r²SCAN gives Cs3 Li1 Si4 (space group No. 62) a bulk modulus of 17 GPa.
r²SCAN gives W9C4 (space group R32) a net moment of 0.00 μB per atom.
r²SCAN gives Ge1 Li4 Mg2 S8 Si3 Te4 (space group No. 1) a volume of 24.5 Å³ per atom.
r2SCAN+rVV10 gives Ga1 Li1 O2 (space group No. 141) a net moment of 0.00 μB per atom.
DD-r2SCANH with spin-orbit coupling gives AgIn5Hf2(BO3)8 (space group R-3) a computed band gap of 4.54 eV.
HSE predicts that Bi2SF4 (space group R-3m) has a computed least direct gap of 3.67 eV and a computed band gap with spin-orbit coupling of 2.51 eV.
r2SCAN+rVV10 predicts that the Ca5 F5 O7 W1 Y1(101) surface (space group No. 1) has a surface energy of 1.00 J/m².
r2SCAN+rVV10 gives the Br1 Cd2 Cl5 Rb2(102) surface (space group No. 26) a surface energy of 0.37 J/m².
r²SCAN predicts that LiLuTe2 (space group P-3m1) has an energy of formation of -1.46 eV per atom.
RPBE predicts that the Fe3 Si1(100) surface (space group No. 223) has an adsorption energy of O by RPBE of -0.54 eV, an adsorption energy of C by RPBE of 2.05 eV and an adsorption energy of C less that of O by RPBE of 2.59 eV.
r²SCAN predicts that the (112) surface of BeGaB3O7 (space group Pnna) has a surface energy of 1.42 J/m².
r²SCAN predicts that Ni1 O1 V3 (space group No. 63) has a density of 6.68 g/cm³, an energy above competing phases of 135 meV/atom, a cohesive energy of 5.18 eV/atom and a states at Fermi level of 0.64 per eV per atom.
r2SCAN+rVV10 predicts that Ag1 S1 Te1 (space group No. 198) has a shear modulus of 17 GPa and a Young's modulus of 48 GPa.
HSE predicts that Mo1 O15 Ta1 Tc1 W2 (space group No. 161) has a computed least direct gap of 2.42 eV.
GGA-PBEsol gives Ba4 Hf1 O6 (space group No. 167) a density of 7.00 g/cm³ and an energy above competing phases of 47 meV/atom.
r2SCAN for the defects, against the other code's G0W0 band edges predicts that O4 Se6 Si5 (space group No. 82) has a p-type doping limit above G0W0's valence-band top of -0.01 eV.
r²SCAN predicts that the Cu1 S2 Sc1(01-13) surface (space group No. 156) has a surface energy of 0.60 J/m².
r²SCAN predicts that Mn3FeCo4 (space group R-3m) has an energy of formation of -0.15 eV per atom.
r²SCAN gives Hf4 In4 Nb2 Pt6 Sb1 Sn1 (space group No. 5) a volume of 21.0 Å³ per atom.
r²SCAN predicts that Cu47 Ge6 Pd1 (space group No. 1) has a density of 9.08 g/cm³, an energy above competing phases of 23 meV/atom, a cohesive energy of 3.89 eV/atom and a states at Fermi level of 0.31 per eV per atom.
r2SCAN+rVV10 predicts that the Au1 Cs2 H2(210) surface (space group No. 139) has a surface energy of 0.27 J/m².
HSE predicts that BaY2O4 (space group P2/m) has a computed band gap of 4.05 eV.
r2SCAN+rVV10 gives Ge1 Sc1 Te3 (space group No. 162) a shear modulus of 17 GPa and a Young's modulus of 42 GPa.
HSE06, as a correction to r2SCAN+rVV10 gives the Se2 Tl1 Y1(0001) surface (space group No. 194) an ionisation energy by HSE06 of 3.88 eV and an electron affinity by HSE06 at the most stable face of 2.23 eV.